* In$_{4}$AlPAs$_{4}$ (space group Imm2), at 1.5 GPa: CHGNet 0.3.0 (machine-learned potential) cell volume per atom 26.8 Å³/atom
* BaAgC$_{2}$ (space group P4/mmm): LAK (remark: doubtful: it includes the strain energy of another functional's geometry) formation enthalpy 1.64 eV atom⁻¹